crystal & space group & system & method & remark & result \\
\hline
Al + Ag system (two neutral atoms in free space) & - & energy: CM frame, scattering: classical, potential: repulsive part, state: lowest found & scalar-relativistic r²SCAN & not checked against measurements & momentum-transfer cross section at 100 eV 3.65 Å²; momentum-transfer cross section at 300 eV 2.25 Å²; momentum-transfer cross section at 1000 eV 1.12 Å²; momentum-transfer cross section at 3000 eV 0.536 Å² \\
dehydrated amorphous SiO₂ with strained, exposed Si sites and 1.4 free OH/nm² & - & surface Si atom (bonded to 3 O, and to C of the adsorbate; 1.4 Å below the adsorbate-free surface's top heavy atom) beside reacted GaEt3 (split into C4H10Ga (on O) and C2H5 (on Si)), coverage = 0.69/nm2 & HSE06 ΔSCF on r²SCAN+rVV10 geometries & its lab check passed, but had no case like this; one small patch, and a learned potential made the glass; the surface is metastable, as it has a lower form; other products may be lower & Si 2p3/2 core-level binding energy (CLBE, from the surface's pre-adsorption vacuum level, aligned to one measured peak) 108.22 eV; Si 2p3/2 relative binding energy (substrate line set to zero) -0.63 eV \\
magnesium- and oxygen-doped cubic rocksalt AlN (2.08% of cation sites and 2.08% of anion sites, respectively) & - & σ = 0, single SQS configuration, Al₄₇MgN₄₇O & HSE06 on r²SCAN+rVV10 geometries & this method missed its lab check & theoretical E_g (counting any defect levels) 6.01 eV \\
N_O defect in melt-quenched amorphous InGaZnO₄ (quench rate: 270 K/ps) & - & - & r2SCAN meta-GGA & a learned potential made the glass; not checked against measurements, and a related check on crystals missed; the sites that gave a value needn't be typical & site-to-site standard deviation of the oxygen vacancy filling energy (from ½N₂, charge 0 → -1, E_F at the conduction band minimum) 0.53 eV; site-to-site standard deviation of the oxygen vacancy filling energy (from ½N₂, charge +2 → -1, E_F at the conduction band minimum) 0.86 eV \\
dissociative attachment process e + NbCl₅(AsH₃) → Cl⁻ + NbCl₄(AsH₃) in the gas phase & - & - & B2GP-PLYP-D3(BJ)//ωB97X-D3(BJ) & not checked against measurements & minimum energy thermochemically required for the reaction at 0 K -0.44 eV \\
Rh(111) (fcc)/IrAl(110) (CsCl-type) contact & - & stack given from the bottom up, 10/5 in-plane cell matching, maximum strain 2.7%, parallel close-packed rows & PBEsol + Landauer transport & the same calculation in r2SCAN missed its lab check on sharp joins of pure metals; an idealized interface & RA product 4.27 fΩ m²; mean reflection coefficient for electrons arriving from the bottom Rh layer 92.4 %; ⟨R⟩ from the top IrAl side 49.4 %; area-normalised Landauer conductance, G/A 0.1661 ×10¹⁵ S/m² \\
amorphous mixed oxide of indium, gallium and zinc in the atomic proportions 10:1:1 & - & O atom (bonded to 3 In; 3.20 Å from the defect) at an O vacancy (charge +2; the missing O was bonded to 3 In; nearest metals In at 2.1 Å, In at 2.3 Å, In at 2.5 Å, In at 2.9 Å and In at 3.4 Å) & LAK on r²SCAN geometries & such values missed their lab check; a learned potential made the glass & C_Q(¹⁷O) 5.49 MHz \\
a C dangling bond (backed by three Si, a C adatom over a second-layer C) near the interface of nitrided SiO2 on the polar faces of 4H-SiC & - & 0.5 Å into the amorphous SiO2 from interface 1, the Si face, (0001), of 4H-SiC against nitrided SiO2, total charge 0, reaction: C• + H2 → C-H + H & r²SCAN+rVV10 & one path at one site in one model; the same calculation in HSE06 missed its lab check & E_IS relative to neutral DB + H₂(g) -0.10 eV; energy of the transition state with respect to the neutral dangling bond plus free H₂ 0.24 eV; formation energy of the final state from the neutral dangling bond and gas-phase H₂ -0.07 eV; reaction energy ΔE_r with non-interacting reactants and non-interacting products 0.08 eV \\
sinoite (disilicon dinitride oxide) & - & tin-on-silicon substitution, spin-polarized, total moment 1 μB at charge state -1 and 0 μB at charge state -2 & HISS + one-dimensional multiphonon theory with HSE06 coupling & one charge is never the lowest (negative U); one vibration describes it poorly; such values missed their lab check badly, and real capture can be far faster & direct NMP electron capture cross section, 300 K, charge state -1 3.2e-18 cm² \\
the gas-phase reaction As(OH) → As + OH & - & - & r²SCAN-D4//PBE0-D3(BJ) & not checked against measurements & BDE_298 318.3 kJ mol⁻¹ \\
dissociative electron ionisation of an isolated ZrF₄(OH₂) molecule giving neutral ZrF₃(OH₂), F⁺ and 2 outgoing electrons & - & - & r²SCAN-D4//ωB97X-D3(BJ) & not checked against measurements & minimum energy thermochemically required for the reaction at 0 K 24.24 eV \\
beta-trisilicon tetranitride & P6₃/m, no. 176 & defect pair of a magnesium-on-silicon substitution and the nitrogen vacancy, charge -1, Cs symmetry, local vibrational mode: the highest of 2, mostly of atoms other than the defect's Mg & r2SCAN meta-GGA & - & mode frequency (harmonic) 1196 cm⁻¹ \\
amorphous In-Ga-Zn oxide (In:Ga:Zn = 2:1:2) & - & Ga atom (bonded to 4 O; to 5 O without the defect; 3.23 Å from the defect) at an O vacancy holding two H (charge 0; as two H on metals; the missing O was bonded to 1 In, 1 Ga and 2 Zn; nearest metals Zn at 2.0 Å, Zn at 2.0 Å, Ga at 2.5 Å, In at 2.8 Å and Zn at 3.1 Å) & r2SCAN meta-GGA & not checked against measurements; a learned potential made the glass; includes a lasting rearrangement of the glass; with the core hole its sign may differ & Ga 1s binding energy shift without final-state effects, relative to the Ga average in the defect-free film 0.42 eV; initial-state gallium 1s core-electron binding energy minus that of the same atom without the defect 0.17 eV \\
clean (110) facet of W & - & reaction HfCp(NMe2)3 → C11H22HfN3* + H* (by C-H scission; HfCp(NMe2)3 = (cyclopentadienyl)tris(dimethylamido)hafnium) at a full inhibitor layer of 2,2,6,6-tetramethyl-3,5-heptanedione (enol) (bound by Hthd → C11H19O2* + ½ H2; 1.3 per nm²), less one molecule per cell,, 1.48 nm² supercell, gas pressure 10 Pa & transition-state theory on rev-vdW-DF2//r²SCAN+rVV10 & not checked against measurements; with estimated vibrations & activation energy of the reaction from the adsorbed state, from the local Arrhenius slope at 250 °C 0.40 eV; log10 of the first-order rate constant for reaction of the adsorbed species, in s⁻¹, at 250 °C 9.2; common logarithm of the rate coefficient for the reverse process (per second) at 250 °C 1.5; log10 of the reaction probability per impingement at T = 250 °C 0.0 \\
HfO₂ in the tetragonal P42/nmc structure with La replacing 12.5% of the cations, charge-balanced by vacancies on 3.12% of the O sites & - & σ = 0, single SQS configuration, Hf₂₈La₄O₆₂ & DFT-LDA & not checked against measurements; the tetragonal cell is distorted, and is tetragonal only on average; nearer to cubic than to tetragonal & mean optical dielectric constant 5.13 \\
reaction Al(CH3CH(CH2)CH3)3* + TiCpCl3* → Al(CH3CH(CH2)CH3)3Cl* + TiCpCl2* on Al-terminated γ-TiAl(110) & - & - & harmonic transition-state theory on RPBE//rev-vdW-DF2 & may include the slab's own magnetism; the program warned about an electronic state; a lower minimum lies just before the saddle; only an estimate, as no saddle converged & log10 of the forward rate constant in s⁻¹ at 200 °C, per site at unit coverages -4.4; log10 of the forward rate constant in s⁻¹ at 300 °C, per site at unit coverages -1.8; log10 of the forward rate constant in s⁻¹ at 400 °C, per site at unit coverages 0.1 \\